{"formula": "Cd3Zn2S2Te3", "sg": "Imm2", "case": "(1 0 0) surface, 8.6 Å film", "xc": "r²SCAN+rVV10", "E_vac − E_VBM [eV]": 5.38}
{"formula": "Sr2Zn2BiAsF2", "sg": "Imma", "xc": "PBEsol", "remark": "doubtful: the gap is so narrow that the bands may be inverted", "hole effective mass (harmonic mean over directions) [m_0]": 0.254}
{"formula": "PtTe", "sg": "R-3m", "case": "I substituting for Te, 1 in 26", "xc": "r²SCAN+D3(BJ)", "lattice constant a [Å]": 3.958, "length of lattice vector c [Å]": 20.26, "doped-site bond distance d_avg, averaged over the 3 nearest neighbours [Å]": 2.675, "relative change in volume per atom [%]": 0.367}
{"formula": "Ru2Al3", "sg": "I4/mmm", "case": "Ga(Ru), 1 in 18", "xc": "HSE06", "density of states within about 0.4 eV of the Fermi energy [states/eV per atom]": 0.177}
{"formula": "HfGe2BiO8", "sg": "I-4m2", "case": "(1 0 0) surface, 3.4 Å film", "xc": "r²SCAN", "remark": "doubtful", "workfunction [eV]": 7.26}
{"formula": "MgHgSi2As4", "sg": "Ama2", "xc": "r²SCAN", "ΔHf [eV atom⁻¹]": -0.15}
{"formula": "Y4Si3Ge3", "sg": "Cm", "xc": "vdW-DF-cx", "density of states within about 0.4 eV of the Fermi energy [states/eV per atom]": 0.357}
{"formula": "ZrTiPd2", "sg": "P4/mmm", "xc": "LDA", "density of states within about 0.2 eV of the Fermi energy [states/eV per atom]": 0.939, "average Fermi velocity [10⁵ m/s]": 3.658}
{"formula": "K2HgSeTe", "sg": "P2_1/m", "xc": "r²SCAN", "ΔHf [eV atom⁻¹]": -0.94}
{"formula": "Y2ZrSb3", "sg": "I4/mmm", "case": "P(Sb) (next to 2 Y and 4 Zr), 1 in 15", "xc": "r²SCAN", "density of states within about 0.4 eV of the Fermi energy [states/eV per atom]": 0.249}
{"formula": "Pt5In", "case": "(010) film, about 8 Å thick ({110} on the underlying cubic axes), with Pd for the outermost Pt", "xc": "PBEsol", "calculated energy band gap [eV]": 0.00}
{"formula": "D022 VAl3", "case": "Mn(Al) (site 1 of 2), 16.7% Mn", "xc": "LDA", "density of states within about 0.4 eV of the Fermi energy [states/eV per atom]": 0.863, "spin polarisation near the Fermi level [%]": 3.54, "total spin magnetic moment of the cell [μ_B]": 0.766, "maximum site-projected spin moment [μ_B]": 0.682}